Simulation summary

At the vdW-DF-cx level, Bi₂RuLiO₆ in P2₁/c (remark: not the ground state; doubtful: the moment doesn't fit the electron count, so bands are partly filled on this k-mesh) shows a largest on-site spin moment of 1.601 μB.